Calculated properties

According to LDA, monoclinic Ge<sub>2</sub>O<sub>8</sub>SiSn (space group C2/m, no. 12) ((001) plane strained biaxially by -1.5%) has a first-shell Sn bond distance (max.) of 2.013 Å and an out-of-plane strain normal to (001) of 1.635 %.
According to PBE+D3(BJ), monoclinic SSeSn (space group P2<sub>1</sub>/m, no. 11) ((100) plane strained biaxially by +0.8%) has a first-shell Sn bond distance (max.) of 2.727 Å and an out-of-plane strain normal to (100) of -0.934 %.
According to PBE, Ag2Cu3NiSn2 (space group Pm) (-3% biaxial strain in the (100) plane) has a first-shell Sn bond distance (max.) of 3.263 Å and an out-of-plane strain normal to (100) of 5.263 %.
According to r2SCAN, orthorhombic Ag<sub>3</sub>Cu<sub>3</sub>Sn<sub>2</sub> (space group Pmm2, no. 25) ((001) plane strained biaxially by +1%) has a first-shell Sn bond distance (max.) of 3.056 Å and an out-of-plane strain normal to (001) of -1.258 %.
At the rev-vdW-DF2 level, orthorhombic SSn (space group Pnma, no. 62) ((100) plane strained biaxially by +1.5%) shows a first-shell Sn bond distance (max.) of 2.702 Å and an out-of-plane strain normal to (100) of -0.831 %.
According to PBEsol, SnSiO4 (space group Cmmm) (+1.5% biaxial strain in the (010) plane) has a first-shell Sn bond distance (max.) of 2.074 Å and an out-of-plane strain normal to (010) of -0.329 %.
At the PBEsol level, monoclinic Ge<sub>3</sub>Si<sub>4</sub>Sn (space group Pm, no. 6) ((001) plane strained biaxially by -2%) shows a first-shell Sn bond distance (max.) of 2.589 Å and an out-of-plane strain normal to (001) of 1.177 %.
At the r2SCAN level, orthorhombic Si<sub>7</sub>Sn (space group Amm2, no. 38) shows a first-shell Sn bond distance (max.) of 2.534 Å.
According to PBEsol, CdSnO3 (space group C2/m) (-1% biaxial strain in the (010) plane) has a first-shell Sn bond distance (max.) of 2.221 Å and an out-of-plane strain normal to (010) of 0.682 %.
According to r2SCAN, orthorhombic O<sub>2</sub>SnZn (space group Imma, no. 74) (at p = 2 GPa) has a first-shell Sn bond distance (max.) of 2.202 Å and a (V − V<sub>0</sub>)/V<sub>0</sub> of -7.094 %.
At the PBEsol level, orthorhombic AuNi<sub>2</sub>Sn (space group Cmcm, no. 63) ([100] axis strained uniaxially by +2.4%) shows a first-shell Sn bond distance (max.) of 3.120 Å and a mean lateral strain ε<sub>lat</sub> of -1.047 %.
At the r2SCAN level, orthorhombic Pt<sub>3</sub>Sn<sub>2</sub>Zn<sub>3</sub> (space group Pmm2, no. 25) ([100] axis strained uniaxially by -1%) shows a first-shell Sn bond distance (max.) of 3.020 Å and a mean lateral strain ε<sub>lat</sub> of 0.429 %.
At the PBEsol level, orthorhombic ClCsI<sub>2</sub>Sn (space group Pmmm, no. 47) ((001) plane strained biaxially by -0.5%) shows a first-shell Sn bond distance (max.) of 2.703 Å and an out-of-plane strain normal to (001) of 0.381 %.
According to PBEsol, monoclinic Cu<sub>6</sub>MoS<sub>8</sub>Sn (space group Pm, no. 6) ((001) plane strained biaxially by +0.5%) has a first-shell Sn bond distance (max.) of 2.432 Å and an out-of-plane strain normal to (001) of -0.573 %.
According to PBE, ε-Ag3Sn (space group Pmmn) (+0.8% uniaxial strain along [001]) has a first-shell Sn bond distance (max.) of 3.056 Å and a mean lateral strain ε<sub>lat</sub> of -0.322 %.
According to PBE, Hf2SnGeO8 (space group Immm) (-2.4% biaxial strain in the (001) plane) has a first-shell Sn bond distance (max.) of 2.096 Å and an out-of-plane strain normal to (001) of 0.639 %.
At the PBE level, orthorhombic Cu<sub>3</sub>Ni<sub>3</sub>Sn<sub>2</sub> (space group Pmm2, no. 25) shows a first-shell Sn bond distance (max.) of 2.756 Å.
At the rev-vdW-DF2 level, SnPtSe4 (space group P2/c) (-0.8% uniaxial strain along [010]) shows a first-shell Sn bond distance (max.) of 2.757 Å and a mean lateral strain ε<sub>lat</sub> of 0.702 %.
At the PBEsol level, orthorhombic Ge<sub>3</sub>Si<sub>2</sub>Sn (space group Imm2, no. 44) ((001) plane strained biaxially by +2.4%) shows a first-shell Sn bond distance (max.) of 2.665 Å and an out-of-plane strain normal to (001) of -1.965 %.
According to PBE, Co3Ag3Sn2 (space group Pmm2) (+1% biaxial strain in the (100) plane) has a first-shell Sn bond distance (max.) of 3.145 Å and an out-of-plane strain normal to (100) of -0.976 %.
At the PBE level, monoclinic GeMg<sub>2</sub>N<sub>4</sub>Sn (space group Pc, no. 7) ((100) plane strained biaxially by +1.5%) shows a first-shell Sn bond distance (max.) of 2.104 Å and an out-of-plane strain normal to (100) of -0.993 %.
At the r2SCAN level, triclinic GeO<sub>8</sub>Si<sub>2</sub>Sn (space group P1, no. 1) shows a first-shell Sn bond distance (max.) of 1.954 Å.
According to PBEsol, HfSnO4 (space group Cmmm) (+1.6% biaxial strain in the (010) plane) has a first-shell Sn bond distance (max.) of 2.116 Å and an out-of-plane strain normal to (010) of -0.492 %.
At the PBEsol level, monoclinic CuIn<sub>2</sub>Sn<sub>2</sub> (space group C2/c, no. 15) ((100) plane strained biaxially by -0.5%) shows a first-shell Sn bond distance (max.) of 2.737 Å and an out-of-plane strain normal to (100) of 0.340 %.